{"formula": "Al2O3-on-Al0.25Ga0.75N heterostructure with (0001) substrate orientation", "case": "model's 10 Ga atoms bonded to three N and one O in the Al0.25Ga0.75N in a stack", "xc": "PBEsol on HSE06 geometries", "remark": "atoms' shifts narrowly missed their lab check; one small model of the interface; the glass has partly ordered", "mean initial-state Ga 2p binding energy shift relative to the average in the Al0.25Ga0.75N interior [eV]": -0.01, "minimum Ga 2p binding-energy shift in the initial-state approximation, referenced to the mean line inside the Al0.25Ga0.75N [eV]": -0.25, "max. initial-state Ga 2p CLS (vs. Al0.25Ga0.75N-interior average) [eV]": 0.23}
{"formula": "amorphous Al2O3 on an amorphous InGaZn4O7 substrate", "case": "model's 7 Ga atoms bonded to four O in the amorphous InGaZn4O7 in a stack", "xc": "PBEsol on HSE06 geometries", "remark": "atoms' shifts narrowly missed their lab check; one small model of the interface", "average initial-state binding-energy shift ΔEB of the Ga 2p level from its mean in the interior of the amorphous InGaZn4O7 [eV]": 0.14, "initial-state Ga 2p XPS shift (minimum, referenced to the average peak position inside the amorphous InGaZn4O7 film) [eV]": -0.25, "highest initial-state Ga 2p binding energy shift with respect to the average inside the a-InGaZn4O7 [eV]": 0.72}
{"formula": "HfO2/GaAs(001) stack (Ga-terminated substrate)", "case": "model's 14 Ga atoms bonded to two As and two O in the GaAs in a stack", "xc": "PBEsol on HSE06 geometries", "remark": "atoms' shifts narrowly missed their lab check; one small model of the interface", "mean initial-state Ga 2p binding energy shift relative to the average in the GaAs interior [eV]": -0.50, "minimum Ga 2p binding-energy shift in the initial-state approximation, referenced to the mean line inside the GaAs [eV]": -0.68, "max. initial-state Ga 2p CLS (vs. GaAs-interior average) [eV]": -0.27}
{"formula": "amorphous SiO2 on β-Ga2O3(001)", "case": "model's 32 Ga atoms bonded to four O in the β-Ga2O3 in a stack", "xc": "PBEsol on HSE06 geometries", "remark": "atoms' shifts narrowly missed their lab check; one small model of the interface", "mean initial-state Ga 2p binding-energy shift (relative to the mean line inside the β-Ga2O3) [eV]": 0.11, "lowest initial-state Ga 2p binding-energy shift (relative to the mean line inside the β-Ga2O3) [eV]": -0.53, "highest initial-state Ga 2p binding-energy shift (relative to the mean line inside the β-Ga2O3) [eV]": 0.81}
{"formula": "β-phase Ga2O3(-201) with an amorphous Al2O3 overlayer", "case": "model's 31 Ga atoms bonded to six O in the β-Ga2O3 in a stack", "xc": "PBEsol on HSE06 geometries", "remark": "atoms' shifts narrowly missed their lab check; one small model of the interface; the glass has partly ordered", "mean initial-state Ga 2p binding-energy shift (relative to the mean line inside the β-Ga2O3) [eV]": -0.11, "lowest initial-state Ga 2p binding-energy shift (relative to the mean line inside the β-Ga2O3) [eV]": -0.42, "highest initial-state Ga 2p binding-energy shift (relative to the mean line inside the β-Ga2O3) [eV]": 0.15}
{"formula": "Si3N4-on-GaN heterostructure with (1-100) substrate orientation", "case": "model's 2 Ga atoms bonded to three N and one H in the GaN in a stack", "xc": "PBEsol on HSE06 geometries", "remark": "atoms' shifts narrowly missed their lab check; one small model of the interface", "mean initial-state Ga 2p binding energy shift relative to the average in the GaN interior [eV]": 0.03, "minimum Ga 2p binding-energy shift in the initial-state approximation, referenced to the mean line inside the GaN [eV]": -0.18, "max. initial-state Ga 2p CLS (vs. GaN-interior average) [eV]": 0.23}
{"formula": "SiO2 on the polar faces of Al0.25Ga0.75N", "case": "model's 9 Ga atoms bonded to three N and one O in the Al0.25Ga0.75N in a stack", "xc": "PBEsol on HSE06 geometries", "remark": "atoms' shifts narrowly missed their lab check; one small model of the interface", "mean initial-state Ga 2p binding energy shift relative to the average in the Al0.25Ga0.75N interior [eV]": -0.08, "minimum Ga 2p binding-energy shift in the initial-state approximation, referenced to the mean line inside the Al0.25Ga0.75N [eV]": -0.60, "max. initial-state Ga 2p CLS (vs. Al0.25Ga0.75N-interior average) [eV]": 0.66}